Relaxed structures from a DFT study of interstitial O at the As core of the perfect 60° dislocation in GaAs (F-43m)

They can include metastable forms and reference structures, such as a clean host or a free molecule. Learned potentials proposed many of the starting structures, and made any amorphous part.

The defect in the dipole's cell (As288Ga288O, charge -2), relaxed in r2SCAN:
577
Lattice="18.9511 -19.7375 -0.8986 22.6495 19.7375 0.508 0 0 16.0337" pbc="T T T"
As 24.823 -0.432 -0.233
As 23.018 -3.71 0.004
Ga 18.338 -2.879 -0.006
Ga 25.325 -2.871 0.004
Ga 23.183 -6.172 0.137
As 16.101 -3.751 0.082
As 20.615 -16.862 0.206
Ga 22.98 -16.021 0.205
As 23.182 -13.56 0.232
As 25.606 -10.282 0.227
Ga 20.927 -9.452 0.218
As 20.875 -6.992 0.158
As 27.958 -6.925 0.203
Ga 16.268 -6.191 0.219
As 30.343 -3.439 0.176
Ga 16.113 -16.032 0.265
As 16.274 -13.577 0.324
Ga 25.549 -12.772 0.25
Ga 18.577 -12.738 0.263
As 18.622 -10.283 0.263
Ga 27.953 -9.442 0.272
Ga 30.3 -5.986 0.282
Ga 14.068 -9.477 0.384
As 14.012 -7.055 0.387
Ga 11.651 -3.003 0.398
As 11.126 -0.635 0.406
As 11.785 -10.289 0.511
Ga 32.873 -2.737 0.499
Ga 9.476 -6.364 0.62
As 7.164 -7.048 0.726
As 9.479 -3.983 0.742
As 40.415 -0.436 0.66
As 33.517 -0.317 0.723
Ga 35.916 0.443 0.676
As 36.46 2.868 0.834
Ga 5.121 -2.914 0.874
Ga 7.925 0.198 1.043
Ga 1.175 0.44 1.046
Ga 32.133 3.963 1.011
Ga 34.442 7.042 0.961
As 5.57 -0.506 1.068
As 8.345 2.626 1.148
As 32.13 6.356 1.065
As 29.896 3.115 1.168
Ga 29.817 10.282 1.167
O 10.096 2.549 1.256
Ga 11.649 3.523 1.299
As 11.359 6.032 1.26
Ga 13.685 6.949 1.338
Ga 27.565 7.083 1.255
As 13.674 9.458 1.283
As 27.524 9.502 1.267
Ga 25.318 13.574 1.345
Ga 25.458 3.741 1.413
As 18.422 6.152 1.415
As 25.32 6.189 1.358
Ga 20.724 6.982 1.41
As 20.675 9.442 1.382
Ga 16.016 10.281 1.355
Ga 22.975 10.277 1.357
As 23.019 12.731 1.385
As 16.068 12.764 1.358
Ga 18.424 13.561 1.401
As 25.464 16.019 1.423
As 16.291 2.841 1.478
As 23.223 2.86 1.508
Ga 18.585 3.686 1.5
As 18.618 16.022 1.459
Ga 20.985 16.865 1.469
As 14.459 -0.539 1.552
As 21.367 -0.441 1.748
Ga 16.688 0.392 1.67
Ga 23.624 0.418 1.731
As 28.275 -0.358 1.772
As 19.522 -3.716 2.02
Ga 21.799 -2.882 1.98
Ga 30.283 0.882 2.022
As 26.608 -3.657 2.05
Ga 14.934 -2.925 2.07
Ga 28.956 -2.765 2.116
Ga 19.517 -16.022 2.224
Ga 22.035 -12.735 2.241
As 22.092 -10.27 2.225
Ga 24.423 -9.455 2.222
As 17.42 -7.011 2.224
As 24.39 -6.98 2.156
Ga 19.699 -6.17 2.154
Ga 26.718 -6.136 2.182
As 17.187 -16.882 2.257
As 19.705 -13.564 2.26
Ga 15.177 -12.728 2.344
As 29.121 -10.323 2.295
Ga 17.482 -9.457 2.273
As 31.478 -6.888 2.315
As 15.198 -10.293 2.372
Ga 12.87 -6.255 2.408
As 12.748 -3.842 2.389
Ga 10.641 -9.518 2.539
Ga 33.854 -6.119 2.459
As 34.019 -3.64 2.506
As 10.616 -7.119 2.596
Ga 36.447 -2.863 2.572
As 36.976 -0.433 2.67
Ga 39.344 0.42 2.675
Ga 6.078 -6.207 2.757
Ga 8.466 -3.081 2.787
Ga 32.568 0.716 2.767
As 6.162 -3.778 2.852
Ga 35.455 3.783 2.86
As 35.537 6.209 2.943
As 33.166 3.077 2.983
As 9.039 -0.708 3.064
As 2.232 -0.417 3.053
Ga 4.597 0.425 3.097
As 5.112 2.859 3.128
Ga 30.996 7.116 3.094
As 30.968 9.519 3.149
Ga 7.523 3.639 3.235
Ga 28.768 3.91 3.186
As 7.756 6.116 3.167
As 28.717 6.32 3.243
Ga 10.153 6.887 3.244
Ga 12.492 10.323 3.267
Ga 26.397 10.311 3.287
As 26.427 12.746 3.332
Ga 13.175 0.251 3.439
As 12.791 2.728 3.369
As 26.605 2.914 3.421
As 14.908 6.132 3.368
As 21.894 6.16 3.419
Ga 17.228 6.976 3.407
Ga 24.171 7.008 3.367
As 17.192 9.449 3.369
As 24.118 9.457 3.353
Ga 19.517 10.268 3.387
As 19.572 12.731 3.403
Ga 21.897 13.565 3.4
Ga 24.413 16.886 3.448
As 19.787 2.858 3.531
Ga 15.072 3.65 3.47
Ga 22.058 3.702 3.5
As 22.084 16.023 3.465
As 17.907 -0.445 3.721
Ga 20.168 0.41 3.715
Ga 27.05 0.494 3.726
As 24.823 -0.432 3.776
As 23.018 -3.71 4.012
Ga 18.34 -2.879 4.003
Ga 25.325 -2.871 4.012
Ga 23.183 -6.172 4.145
As 16.102 -3.751 4.091
As 20.606 -16.86 4.229
Ga 22.968 -16.024 4.241
As 23.184 -13.56 4.245
As 25.605 -10.273 4.239
Ga 20.927 -9.452 4.227
As 20.874 -6.992 4.166
As 27.959 -6.924 4.211
Ga 16.268 -6.19 4.228
As 30.344 -3.439 4.185
Ga 16.113 -16.032 4.275
As 16.274 -13.578 4.333
Ga 25.552 -12.759 4.266
Ga 18.576 -12.738 4.273
As 18.622 -10.283 4.272
Ga 27.955 -9.439 4.281
Ga 30.301 -5.985 4.29
Ga 14.068 -9.476 4.391
As 14.011 -7.053 4.394
Ga 11.643 -2.997 4.413
As 11.137 -0.618 4.365
As 11.786 -10.288 4.519
Ga 32.875 -2.738 4.507
Ga 9.478 -6.361 4.627
As 7.166 -7.047 4.736
As 9.473 -3.978 4.749
As 40.413 -0.435 4.674
As 33.517 -0.318 4.731
Ga 35.916 0.441 4.685
As 36.459 2.867 4.843
Ga 5.165 -2.862 4.881
Ga 32.132 3.964 5.019
Ga 34.442 7.042 4.969
As 5.702 -0.447 5.077
Ga 8.13 0.326 5.06
Ga 1.171 0.441 5.067
As 8.825 2.736 5.138
As 32.13 6.357 5.074
As 29.896 3.117 5.176
Ga 29.818 10.283 5.176
Ga 11.387 3.464 5.28
As 11.33 6.007 5.268
Ga 13.669 6.929 5.346
Ga 27.566 7.083 5.264
As 13.664 9.446 5.291
As 27.525 9.502 5.276
Ga 25.459 3.741 5.422
As 18.422 6.154 5.425
As 25.321 6.188 5.367
Ga 20.724 6.985 5.419
As 20.677 9.445 5.391
Ga 16.008 10.274 5.364
Ga 22.979 10.283 5.365
As 23.028 12.739 5.393
As 16.065 12.76 5.367
Ga 18.421 13.559 5.411
Ga 25.33 13.59 5.353
As 25.498 16.041 5.43
As 16.3 2.839 5.506
As 23.224 2.86 5.519
Ga 18.592 3.69 5.52
As 18.618 16.021 5.47
Ga 20.984 16.865 5.482
As 14.454 -0.538 5.564
Ga 16.688 0.386 5.682
Ga 23.625 0.418 5.74
As 21.368 -0.442 5.758
As 28.275 -0.357 5.779
As 19.522 -3.716 6.029
Ga 21.8 -2.882 5.988
Ga 30.281 0.884 6.03
As 26.608 -3.657 6.058
Ga 14.935 -2.925 6.079
Ga 28.956 -2.764 6.124
Ga 19.51 -16.02 6.24
Ga 22.036 -12.732 6.249
As 22.091 -10.268 6.234
Ga 24.423 -9.451 6.233
As 17.421 -7.011 6.232
As 24.39 -6.978 6.165
Ga 19.7 -6.17 6.163
Ga 26.718 -6.135 6.19
As 17.182 -16.881 6.27
As 19.705 -13.562 6.27
As 29.123 -10.32 6.304
Ga 17.482 -9.457 6.281
As 31.478 -6.889 6.323
Ga 15.176 -12.727 6.352
As 15.197 -10.292 6.38
Ga 12.87 -6.255 6.414
As 12.748 -3.841 6.397
Ga 10.641 -9.517 6.547
Ga 33.854 -6.119 6.467
As 34.018 -3.64 6.516
As 10.615 -7.118 6.604
Ga 36.446 -2.863 6.581
As 36.972 -0.433 6.681
Ga 39.34 0.421 6.687
Ga 6.075 -6.205 6.764
Ga 8.46 -3.091 6.796
Ga 32.567 0.716 6.774
As 6.157 -3.774 6.862
Ga 35.453 3.784 6.867
As 33.165 3.078 6.99
As 35.537 6.209 6.951
As 9.043 -0.723 7.096
As 2.266 -0.415 7.053
Ga 4.643 0.434 7.081
As 5.197 2.86 7.111
Ga 7.654 3.615 7.141
Ga 30.996 7.116 7.103
Ga 28.77 3.91 7.194
As 7.763 6.107 7.169
As 30.968 9.519 7.157
As 12.681 2.707 7.332
As 28.718 6.32 7.252
Ga 10.144 6.891 7.25
Ga 12.492 10.323 7.275
Ga 26.397 10.311 7.295
As 26.426 12.746 7.341
Ga 13.154 0.24 7.449
As 26.608 2.912 7.429
Ga 15.002 3.638 7.449
As 14.89 6.122 7.375
As 21.894 6.16 7.428
Ga 17.217 6.966 7.415
Ga 24.171 7.008 7.375
As 17.186 9.442 7.376
As 24.118 9.458 7.361
Ga 19.513 10.264 7.395
As 19.573 12.729 7.41
Ga 21.899 13.566 7.407
As 19.789 2.857 7.543
Ga 22.06 3.703 7.51
As 22.095 16.024 7.471
Ga 24.427 16.89 7.451
As 17.905 -0.446 7.733
Ga 20.167 0.408 7.724
Ga 27.052 0.493 7.734
As 24.824 -0.433 7.784
As 23.019 -3.709 8.021
Ga 18.339 -2.879 8.012
Ga 25.326 -2.871 8.02
As 16.101 -3.751 8.1
As 20.637 -16.861 8.223
Ga 23.02 -16.03 8.222
As 23.189 -13.563 8.249
As 25.608 -10.281 8.244
Ga 20.927 -9.45 8.235
As 20.875 -6.991 8.175
As 27.959 -6.924 8.219
Ga 16.268 -6.191 8.236
Ga 23.183 -6.171 8.153
As 30.343 -3.439 8.193
Ga 16.105 -16.029 8.283
As 16.273 -13.576 8.341
Ga 25.555 -12.771 8.269
Ga 18.575 -12.735 8.28
As 18.622 -10.281 8.28
Ga 27.954 -9.44 8.289
Ga 30.301 -5.986 8.298
Ga 14.067 -9.475 8.399
As 14.011 -7.052 8.401
Ga 11.644 -3.014 8.426
As 11.135 -0.641 8.393
As 11.785 -10.288 8.527
Ga 32.873 -2.737 8.515
Ga 9.475 -6.365 8.636
As 7.163 -7.047 8.743
As 40.426 -0.435 8.676
As 33.512 -0.317 8.74
Ga 35.91 0.443 8.693
As 9.47 -3.983 8.758
Ga 5.166 -2.856 8.893
As 36.454 2.869 8.852
Ga 32.133 3.963 9.028
Ga 34.442 7.042 8.977
As 5.704 -0.441 9.087
Ga 8.131 0.33 9.084
Ga 1.191 0.442 9.062
As 32.13 6.356 9.082
As 8.822 2.74 9.152
As 29.896 3.115 9.184
Ga 29.817 10.283 9.184
Ga 11.366 3.449 9.3
As 11.322 5.999 9.274
Ga 27.566 7.083 9.272
As 13.662 9.443 9.299
As 27.525 9.502 9.283
Ga 25.464 3.741 9.429
As 18.416 6.15 9.432
As 25.321 6.189 9.374
Ga 13.659 6.924 9.356
Ga 20.721 6.982 9.427
As 20.675 9.443 9.399
Ga 16.006 10.271 9.372
Ga 22.978 10.282 9.373
As 23.028 12.739 9.401
As 16.065 12.758 9.375
Ga 18.423 13.558 9.417
Ga 25.33 13.592 9.362
As 25.5 16.042 9.439
As 16.267 2.833 9.492
As 23.23 2.859 9.525
Ga 18.569 3.685 9.517
As 18.621 16.021 9.476
Ga 20.99 16.866 9.486
As 14.447 -0.539 9.573
Ga 16.68 0.385 9.691
Ga 23.626 0.417 9.748
As 21.369 -0.442 9.766
As 28.275 -0.359 9.788
As 19.523 -3.717 10.036
Ga 21.8 -2.882 9.996
Ga 30.281 0.883 10.041
As 26.608 -3.658 10.068
Ga 14.933 -2.926 10.088
Ga 28.956 -2.766 10.132
Ga 19.516 -16.021 10.228
As 22.092 -10.269 10.241
Ga 24.424 -9.453 10.236
As 17.421 -7.011 10.24
As 24.39 -6.979 10.172
Ga 19.7 -6.17 10.171
Ga 26.718 -6.136 10.198
As 17.186 -16.88 10.269
As 19.706 -13.563 10.274
Ga 22.038 -12.734 10.253
As 29.123 -10.321 10.312
Ga 17.481 -9.457 10.29
As 31.479 -6.889 10.331
Ga 15.176 -12.727 10.36
As 15.197 -10.292 10.388
Ga 12.87 -6.26 10.425
As 12.749 -3.848 10.411
Ga 33.855 -6.12 10.474
As 34.019 -3.64 10.522
Ga 10.641 -9.52 10.555
As 10.615 -7.122 10.612
Ga 36.447 -2.863 10.586
As 36.974 -0.432 10.685
Ga 39.343 0.421 10.685
Ga 6.074 -6.206 10.773
Ga 8.459 -3.093 10.807
Ga 32.566 0.717 10.786
As 6.157 -3.775 10.872
Ga 35.451 3.784 10.878
As 33.163 3.078 11.001
As 35.536 6.209 10.96
As 9.041 -0.726 11.116
As 2.264 -0.415 11.06
Ga 4.641 0.434 11.089
As 5.198 2.86 11.124
Ga 30.996 7.115 11.111
Ga 7.655 3.615 11.156
Ga 28.77 3.909 11.204
As 7.764 6.107 11.179
As 30.967 9.518 11.165
As 12.682 2.704 11.341
As 28.718 6.318 11.26
Ga 10.145 6.89 11.257
Ga 12.493 10.323 11.284
Ga 26.397 10.311 11.303
As 26.426 12.746 11.349
As 26.607 2.913 11.439
As 14.89 6.12 11.382
As 21.894 6.159 11.434
Ga 17.217 6.965 11.423
Ga 24.171 7.008 11.382
As 17.186 9.441 11.384
As 24.118 9.458 11.369
Ga 19.513 10.264 11.403
As 19.573 12.729 11.418
Ga 21.899 13.566 11.415
Ga 13.153 0.235 11.464
As 19.792 2.855 11.536
Ga 15.003 3.636 11.454
Ga 22.061 3.702 11.511
As 22.094 16.024 11.479
Ga 24.426 16.89 11.458
As 17.904 -0.448 11.739
Ga 20.166 0.407 11.731
Ga 27.051 0.493 11.743
As 24.824 -0.433 11.793
As 23.018 -3.71 12.029
Ga 18.34 -2.881 12.019
Ga 25.325 -2.871 12.029
As 16.103 -3.752 12.107
As 20.615 -16.86 12.223
Ga 22.982 -16.026 12.211
Ga 20.927 -9.452 12.243
As 20.875 -6.992 12.183
As 27.959 -6.925 12.229
Ga 16.268 -6.192 12.245
Ga 23.183 -6.173 12.161
As 30.342 -3.439 12.202
Ga 16.112 -16.032 12.288
As 16.273 -13.577 12.348
As 23.187 -13.561 12.256
Ga 25.555 -12.762 12.273
Ga 18.576 -12.738 12.286
As 18.622 -10.283 12.288
As 25.606 -10.275 12.251
Ga 27.956 -9.441 12.297
Ga 30.301 -5.987 12.306
Ga 14.068 -9.479 12.408
As 14.013 -7.058 12.409
Ga 11.643 -3.017 12.438
As 11.133 -0.643 12.414
As 11.785 -10.289 12.536
Ga 32.875 -2.739 12.522
Ga 9.476 -6.37 12.644
As 40.415 -0.435 12.681
As 33.516 -0.319 12.748
Ga 35.916 0.441 12.7
As 7.163 -7.051 12.751
As 9.469 -3.989 12.767
Ga 5.163 -2.862 12.903
As 36.459 2.867 12.859
Ga 32.132 3.964 13.038
Ga 34.441 7.042 12.987
As 5.698 -0.446 13.095
Ga 8.123 0.327 13.103
Ga 1.173 0.441 13.06
As 32.13 6.356 13.091
As 8.831 2.735 13.164
As 29.896 3.116 13.195
Ga 29.816 10.28 13.192
Ga 11.398 3.46 13.323
As 11.332 6.004 13.281
Ga 27.565 7.081 13.28
As 13.665 9.446 13.307
As 27.524 9.5 13.291
Ga 25.459 3.74 13.438
As 18.422 6.152 13.438
As 25.32 6.188 13.382
Ga 13.67 6.928 13.367
Ga 20.724 6.984 13.434
As 20.677 9.445 13.406
Ga 16.008 10.274 13.381
Ga 22.979 10.283 13.381
As 23.028 12.739 13.409
As 16.065 12.76 13.383
Ga 18.422 13.559 13.425
Ga 25.329 13.59 13.37
As 25.497 16.04 13.447
As 16.305 2.835 13.478
As 23.224 2.859 13.532
Ga 18.594 3.687 13.514
As 18.618 16.021 13.483
Ga 20.985 16.865 13.491
As 14.447 -0.539 13.587
Ga 16.681 0.384 13.697
As 21.369 -0.443 13.773
As 28.275 -0.357 13.797
Ga 23.624 0.417 13.756
As 19.522 -3.717 14.045
Ga 21.799 -2.883 14.005
Ga 30.282 0.883 14.05
As 26.607 -3.658 14.076
Ga 14.935 -2.926 14.093
Ga 28.955 -2.764 14.142
Ga 19.516 -16.022 14.241
As 22.091 -10.27 14.249
Ga 24.423 -9.455 14.247
As 17.421 -7.012 14.249
As 24.39 -6.98 14.182
Ga 19.7 -6.171 14.18
Ga 26.718 -6.136 14.208
As 17.187 -16.881 14.279
As 19.705 -13.564 14.283
Ga 22.035 -12.735 14.26
As 29.122 -10.323 14.322
Ga 17.482 -9.458 14.298
As 31.478 -6.888 14.341
Ga 15.177 -12.729 14.369
As 15.198 -10.293 14.398
Ga 12.872 -6.265 14.431
As 12.754 -3.855 14.415
Ga 33.854 -6.119 14.483
As 34.018 -3.639 14.532
Ga 10.64 -9.52 14.564
As 10.615 -7.122 14.622
Ga 36.446 -2.863 14.595
As 36.975 -0.433 14.695
Ga 39.343 0.42 14.696
Ga 6.074 -6.21 14.779
Ga 8.461 -3.097 14.815
Ga 32.568 0.716 14.793
As 6.156 -3.782 14.88
Ga 35.455 3.783 14.885
As 33.166 3.077 15.008
As 35.537 6.208 14.968
As 9.035 -0.731 15.131
As 2.234 -0.417 15.062
Ga 4.598 0.424 15.076
As 5.133 2.858 15.117
Ga 7.55 3.632 15.074
Ga 30.995 7.116 15.12
Ga 28.768 3.91 15.213
As 7.762 6.114 15.182
As 30.967 9.518 15.174
As 12.792 2.725 15.319
As 28.716 6.319 15.269
Ga 10.157 6.888 15.264
Ga 12.494 10.323 15.292
Ga 26.396 10.309 15.311
As 26.605 2.913 15.447
Ga 15.074 3.647 15.437
As 14.908 6.13 15.39
As 21.893 6.159 15.443
Ga 17.228 6.974 15.431
Ga 24.17 7.007 15.391
As 17.192 9.448 15.392
As 24.117 9.456 15.378
Ga 19.517 10.267 15.411
As 19.573 12.731 15.426
As 26.424 12.743 15.357
Ga 21.898 13.565 15.423
Ga 13.146 0.246 15.475
As 19.787 2.857 15.55
Ga 22.058 3.702 15.522
As 22.086 16.023 15.486
Ga 24.415 16.885 15.463
As 17.907 -0.445 15.746
Ga 20.168 0.41 15.738
Ga 27.051 0.493 15.752
